Computed values

Q: What does r2SCAN+rVV10 give for a free-standing (111) film of 5 cation layers cut from monoclinic (P21/c) HfO2 (with 1 × (3 O replaced by 2 N) on each face per 49 Å² cell) (remark: not checked against measurements)?
A: The σ_surf along the 7.26 Å cell vector (tension-positive convention) is 4.87 N/m, the surface stress f⊥ (perpendicular to the 7.26 Å cell edge, positive for tension) is 0.54 N/m and the magnitude of the shear component of the surface stress along the 7.26 Å axis is 0.26 N/m.